Zn<sub>2</sub>TiO<sub>4</sub> (P4<sub>3</sub>22, no. 95) was studied in DFT (r2SCAN), where its C<sub>11</sub> equals 282 GPa, its C<sub>12</sub> equals 111 GPa, its C<sub>13</sub> equals 150 GPa, its C<sub>33</sub> equals 230 GPa, its C<sub>44</sub> equals 89.2 GPa and its C<sub>66</sub> equals 42.8 GPa.
Within DFT (r2SCAN), Pr<sub>3</sub>Sb<sub>5</sub>O<sub>12</sub> (I-43m, no. 217) is found to have an ω<sub>LO</sub>,max of 692 cm^-1.
Y<sub>2</sub>IrO<sub>6</sub> (P2<sub>1</sub>/c, no. 14) was studied in DFT (r2SCAN), where its rms vibrational amplitude of yttrium along a single axis at T = 0 K equals 0.038 Å, its rms vibrational amplitude of iridium along a single axis at T = 0 K equals 0.028 Å and its rms vibrational amplitude of oxygen along a single axis at T = 0 K equals 0.056 Å.
NiCoF<sub>4</sub> (Cmmm, no. 65) was studied in r2SCAN+U, where its total magnetic moment per atom equals 0.2 μ_B/atom.
Within r2SCAN + SOC, n-type carriers in FeRuTe₄ (P2/m, #10) (remark: The undoped crystal's own electrons and holes change the coefficient by 10 μV/K or more up to 10¹⁹ per cm³ at 600 K and up to 10²⁰ at 900 K, and the second set's often at heavier doping and lower temperature too. Those values, of which some even have their sign reversed, hang on the gap, and on giving electrons and holes the same relaxation time. r2SCAN usually makes a gap too narrow) is found to have a Seebeck coefficient α for a doping density of 1e+18/cm³ at 300 K of -566 μV/K, a Seebeck coefficient α for a doping density of 1e+19/cm³ at 300 K of -372 μV/K, a Seebeck coefficient α for a doping density of 1e+20/cm³ at 300 K of -198 μV/K and a Seebeck coefficient α for a doping density of 1e+21/cm³ at 300 K of -92 μV/K.
Within DFT (r2SCAN), wurtzite AlN (remark: signs depend on the cell's orientation) is found to have a Pockels coefficient r<sub>33</sub> of 2.39 pm/V, a Pockels coefficient r<sub>13</sub> of -0.77 pm/V and a Pockels coefficient r<sub>51</sub> of -0.53 pm/V.
Within DFT (r2SCAN), LiSr<sub>2</sub>(CN<sub>2</sub>)Br<sub>3</sub> (Fd-3m, no. 227) is found to have an atomic volume of 22 A^3/atom.
Rb2ThF6 (P-62m) was studied in DFT (r2SCAN) (remark: signs depend on the cell's orientation), where its electronic contribution to the Pockels coefficient r<sub>11</sub> equals 0.36 pm/V.
Within r2SCAN and HSE06, Ca<sub>2</sub>FeN<sub>2</sub> (C2/m, no. 12) is found to have a position of the strongest infrared absorption band of 577 cm^-1, an I<sub>IR</sub> of the strongest band of 1412 km/mol, a total infrared intensity of 4011 km/mol and an ω<sub>LO</sub>,max of 713 cm^-1.
Within DFT (r2SCAN), Ba<sub>3</sub>Er<sub>4</sub>O<sub>9</sub> (R32, no. 155) is found to have a C<sub>11</sub> of 203 GPa, a C<sub>12</sub> of 88.1 GPa, a C<sub>13</sub> of 60.4 GPa, a C<sub>33</sub> of 228 GPa, a C<sub>44</sub> of 44.3 GPa and a C<sub>14</sub> of -5.8 GPa.
Within r2SCAN+rVV10, ordered CuGaTe<sub>1.5</sub>Se<sub>0.5</sub> (C2, no. 5) (evaluated at temperature T = 600 K) is found to have an ω at 50% κ<sub>ph</sub> accumulation (100 nm grains) of 45 cm^-1 and an ω at 90% κ<sub>ph</sub> accumulation (100 nm grains) of 93 cm^-1.
Within DFT (r2SCAN), HfTeO5 (C2/c) is found to have an ω<sub>LO</sub>,max of 972 cm^-1.